Simulation summary

YSO in Cmce, neutral O interstitial, 36-atom cell | DFT-HSE06 | maximum host-atom displacement: 0.467 Å
FeCo2InN in P2/m, No. 10, Cr_Co center, 1 out of 12 | mBEEF | near-Fermi-level density of states (DOS, window half-width ≈ 0.4 eV): 0.405 states/eV per atom | electron spin polarization in an energy window around EF: -42.93 % | total spin magnetic moment of the cell: 28.11 μB | largest local magnetic moment (spin contribution): 3.118 μB
Y3In4 in R-3, No. 148, neutral B_i center, periodic cell with 28 atoms | DFT-r2SCAN | near-Fermi-level density of states (DOS, window half-width ≈ 0.4 eV): 0.572 states/eV per atom
IrCo3Ni in R3m, No. 160 | DFT-PBEsol (remark: without LO-TO splitting) | highest Γ-point phonon frequency: 281 cm^-1
Hf2TiSiC4 in P3m1 | DFT-PBEsol | computed lowest direct bandgap: 0.967 eV
MnP-type ZrTe in Pnma | DFT-PBEsol | bulk modulus B0: 99 GPa
SrRuAgP(100) in P4/nmm, No. 129, 4.0 Å thick film | DFT-PBEsol | work function: 4.0 eV
MnS in Cmc21, No. 36, Cl_S center, 1 out of 16 | DFT-PBEsol | a-axis length: 3.831 Å | b-axis length: 6.396 Å | lattice parameter c: 6.311 Å | average nearest-neighbor distance at the 4-coordinate dopant site: 2.525 Å | volumetric strain based on volume per atom: 0.110 %
PtPd4Ni4 in I4/mmm, No. 139 | DFT-PBEsol | near-Fermi-level density of states (DOS, window half-width ≈ 0.4 eV): 1.477 states/eV per atom | electron spin polarization in an energy window around EF: -49.84 % | largest local magnetic moment (spin contribution): 0.802 μB
Pt4S3Se5, nanosheet | DFT-r2SCAN (remark: doubtful) | electron affinity (EA): 4.4 eV
InAl7N8 in Pm, No. 6, O_N center (site 2 of 8), 1 out of 16 | DFT-HSE06 (remark: doubtful: it includes the strain energy of another functional's geometry) | substitution energy: 0.1 eV
2H-WTe2, Pb_W center, 1 out of 8 | r2SCAN+rVV10 | a-axis length: 3.604 Å | lattice parameter c: 14.36 Å | average nearest-neighbor distance at the 6-coordinate dopant site: 3.022 Å | volumetric strain based on volume per atom: 4.806 %
Co2GaAl, (110) slab, approximately 8 Å thick, with Hf on the outermost Al sites | DFT-PBEsol | mean distance to the closest neighbouring atom: 2.412 Å | out-of-plane distance between the outermost atoms: 6.708 Å | substituent–host NN distance in the slab: 2.584 Å
NiZn2Al6(10-10) in P-62m, No. 189, 11.9 Å thick film | DFT-HSE06 (remark: doubtful: it includes the strain energy of another functional's geometry) | γ_surf: 0.9 J/m²
TaTi5C4Si2 in P-3m1, neutral Ti vacancy (site 3 of 3), 48-atom cell | r2SCAN+SOC | near-Fermi-level density of states (DOS, window half-width ≈ 0.4 eV): 0.333 states/eV per atom
Zr2Ni3Sn2(11-20) in R3m, No. 160, 8.7 Å thick film | DFT-HSE06 | near-Fermi-level density of states (DOS, window half-width ≈ 0.2 eV): 0.418 states/eV per atom
HfZrCGe in P-6m2, No. 187, neutral v_C center, 32 atoms per supercell, pure elements as reference | optB88-vdW (remark: doubtful: it includes the strain energy of another functional's geometry) | defect formation enthalpy ΔHf: 3.5 eV
Y5CS5(100) in C2/m, No. 12, 11.5 Å thick film | DFT-r2SCAN | work function: 3.2 eV
Ag2CrGaF8 in Cmmm, neutral Ag vacancy, 24-atom cell | DFT-r2SCAN | mean outward NN displacement Δr around the defect: 0.026 Å | maximum host-atom displacement: 0.209 Å
BiSF in P63mc, neutral S interstitial, 24-atom cell | SCAN+rVV10 (remark: doubtful: the cells may differ in a second way, such as a distortion that only some of them made, so their differences needn't come from the stated change) | computed width of the largest electronic gap close to EF: 1.498 eV | computed HOMO-LUMO gap: 1.498 eV
Au6Zn8Sn in R-3, Ga substituting for Zn (6-fold site), 1 in 16 | DFT-PBEsol | substitution energy: 0.0 eV
quadruple perovskite CaCu3Mn4O12 in Im-3, No. 204, Fe_Mn center, 25% Fe doping | r2SCAN+rVV10 | total spin magnetic moment of the cell: 16 μB | largest local magnetic moment (spin contribution): 3.875 μB
RuZn2Si, (10-10) slab, with a thickness of about 10 Å, orientation given in the ordered crystal's own axes | DFT-r2SCAN (remark: doubtful) | near-Fermi-level density of states (DOS, window half-width ≈ 0.2 eV): 0.406 states/eV per atom
La2Ir2O7 in Fd-3m, F substituting for O (next to 4 La), 1 in 28 | DFT-PBEsol | substitution energy: 0.0 eV